Calculated properties

compound & space group & theory & result \\
\hline
Ho2Pt & Pnma, #62 & DFT (r2SCAN) & imaginary part of the interband dielectric function at 0.5 eV 70; imaginary part of the interband dielectric function at 0.75 eV 40; imaginary part of the interband dielectric function at 1 eV 21; imaginary part of the interband dielectric function at 1.25 eV 14; imaginary part of the interband dielectric function at 1.5 eV 14; imaginary part of the interband dielectric function at 2 eV 18 \\
Ag2In5 & I4/mmm, #139 & DFT (r2SCAN) & imaginary part of the interband dielectric function at 0.5 eV 170; imaginary part of the interband dielectric function at 0.75 eV 120; imaginary part of the interband dielectric function at 1 eV 61; imaginary part of the interband dielectric function at 1.25 eV 44; imaginary part of the interband dielectric function at 1.5 eV 29; imaginary part of the interband dielectric function at 2 eV 14 \\
MgPd2PtB & P4/mmm, #123 & DFT (r2SCAN) & imaginary part of the interband dielectric function at 3 eV 9.1; imaginary part of the interband dielectric function at 5 eV 4.7 \\
YScMg & I4mm, #107 & DFT (r2SCAN) & imaginary part of the interband dielectric function at 3 eV 6.9; imaginary part of the interband dielectric function at 5 eV 4.5 \\
Y2Ru2B2C & C2/m, #12 & DFT (r2SCAN) & imaginary part of the interband dielectric function at 0.5 eV 32; imaginary part of the interband dielectric function at 0.75 eV 22; imaginary part of the interband dielectric function at 1 eV 16; imaginary part of the interband dielectric function at 1.25 eV 13; imaginary part of the interband dielectric function at 1.5 eV 15; imaginary part of the interband dielectric function at 2 eV 17 \\
LaZn11Ge & C2/m, #12 & DFT (r2SCAN) & imaginary part of the interband dielectric function at 0.5 eV 82; imaginary part of the interband dielectric function at 0.75 eV 61; imaginary part of the interband dielectric function at 1 eV 57; imaginary part of the interband dielectric function at 1.25 eV 55; imaginary part of the interband dielectric function at 1.5 eV 49; imaginary part of the interband dielectric function at 2 eV 37 \\
MgHf3Zr4N8 & R-3m, #166 & DFT (r2SCAN) & imaginary part of the interband dielectric function at 0.5 eV 43; imaginary part of the interband dielectric function at 0.75 eV 29; imaginary part of the interband dielectric function at 1 eV 19; imaginary part of the interband dielectric function at 1.25 eV 14; imaginary part of the interband dielectric function at 1.5 eV 6.6; imaginary part of the interband dielectric function at 2 eV 2.1 \\
HfPSe & Immm, #71 & DFT (r2SCAN) & imaginary part of the interband dielectric function at 3 eV 14; imaginary part of the interband dielectric function at 5 eV 13 \\